DFT results

crystal  symmetry  case  functional  remark  result
Mo3Si (trimolybdenum silicide)  No. 223  freestanding 0.43-nm-thick (110)-oriented thin film, 5-atomic-layer slab, Si termination on both surfaces, 300 K, current ∥ [1-10]  r²SCAN  not checked against measurements  width-normalized ballistic conductance 4.33 G₀/nm; Sharvin conductance per unit cross section GSh/A 0.776 ×10¹⁵ S/m²; ratio of ballistic conductance per cross-sectional area to that of the bulk 0.994; σ/σ_bulk in the constant relaxation time approximation with τ = τ_bulk 0.702
RuSi  Pm-3m  free-standing 0.76 nm thick (111) film, 9 atomic layers, both faces Si-terminated, 300 K, current along [1-21]  RPBE on rescaled r2SCAN geometries  not checked against measurements  width-normalized ballistic conductance 7.06 G₀/nm; Sharvin conductance per unit cross section GSh/A 0.714 ×10¹⁵ S/m²; ratio of ballistic conductance per cross-sectional area to that of the bulk 1.61; σ/σ_bulk in the constant relaxation time approximation with τ = τ_bulk 0.796
MoSi2  I4/mmm  free-standing 1.17 nm thick (001) film, 9 atomic layers, both faces Si-terminated and cut 1.29 Å above the next Mo layer, with 9.7 F atoms/nm² adsorbed in an ordered layer on the top face, 300 K, current along [010]  RPBE on rescaled r2SCAN geometries  not checked against measurements  ballistic electrical conductance per unit width with a rigid -0.2 eV shift of the Fermi level 6.06 G₀/nm; ballistic electrical conductance per unit width with a rigid -0.1 eV shift of the Fermi level 5.38 G₀/nm; ballistic electrical conductance per unit width with a rigid +0.1 eV shift of the Fermi level 5.86 G₀/nm; ballistic electrical conductance per unit width with a rigid +0.2 eV shift of the Fermi level 6.03 G₀/nm
IrAl  No. 221  freestanding 0.45-nm-thick (100)-oriented thin film, 3-atomic-layer slab, Al termination on both surfaces, 300 K, current ∥ [011]  PBEsol + non-self-consistent spin-orbit coupling on rescaled r2SCAN geometries  not checked against measurements  width-normalized ballistic conductance 4.67 G₀/nm; Sharvin conductance per unit cross section GSh/A 0.806 ×10¹⁵ S/m²; ratio of ballistic conductance per cross-sectional area to that of the bulk 2.63; σ/σ_bulk in the constant relaxation time approximation with τ = τ_bulk 1.79
PtAl  No. 198  freestanding 0.73-nm-thick (100)-oriented thin film, at 300 K, transport along the less conducting in-plane <100> axis, 6 atomic layers thick, two Al/Pt surfaces each cut 0.92 Å above the adjacent Al/Pt layer  RPBE on rescaled r2SCAN geometries  not checked against measurements  width-normalized ballistic conductance 4.58 G₀/nm; Sharvin conductance per unit cross section GSh/A 0.479 ×10¹⁵ S/m²; ratio of ballistic conductance per cross-sectional area to that of the bulk 2.07; σ/σ_bulk in the constant relaxation time approximation with τ = τ_bulk 1.90
Ag (elemental silver)  No. 225  freestanding 1.19-nm-thick (111)-oriented thin film, d = 5 ML, current parallel to [10-1], T = 300 K  PBEsol on rescaled r2SCAN geometries  not checked against measurements  ballistic electrical conductance per unit width with a rigid -0.2 eV shift of the Fermi level 14.0 G₀/nm; ballistic electrical conductance per unit width with a rigid -0.1 eV shift of the Fermi level 14.0 G₀/nm; ballistic electrical conductance per unit width with a rigid +0.1 eV shift of the Fermi level 14.2 G₀/nm; ballistic electrical conductance per unit width with a rigid +0.2 eV shift of the Fermi level 14.4 G₀/nm
ZrN (zirconium mononitride)  No. 225  freestanding 0.66-nm-thick (111)-oriented thin film, 5-atomic-layer slab, Zr termination on both surfaces, 300 K, current ∥ [10-1]  RPBE on rescaled r2SCAN geometries  not checked against measurements  ballistic electrical conductance per unit width with a rigid -0.2 eV shift of the Fermi level 5.48 G₀/nm; ballistic electrical conductance per unit width with a rigid -0.1 eV shift of the Fermi level 5.76 G₀/nm; ballistic electrical conductance per unit width with a rigid +0.1 eV shift of the Fermi level 3.65 G₀/nm; ballistic electrical conductance per unit width with a rigid +0.2 eV shift of the Fermi level 4.62 G₀/nm
IrSi (iridium monosilicide)  No. 62  freestanding 0.42-nm-thick (101)-oriented thin film, 6 atomic planes, Ir termination top and bottom, bulk-truncated d12(Ir–Si) = 0.21 Å, 300 K, I ∥ [010]  PBEsol + non-self-consistent spin-orbit coupling on rescaled r2SCAN geometries  not checked against measurements; partly reconstructed from the ideal cut  width-normalized ballistic conductance 2.81 G₀/nm; Sharvin conductance per unit cross section GSh/A 0.525 ×10¹⁵ S/m²; ratio of ballistic conductance per cross-sectional area to that of the bulk 0.773; σ/σ_bulk in the constant relaxation time approximation with τ = τ_bulk 0.724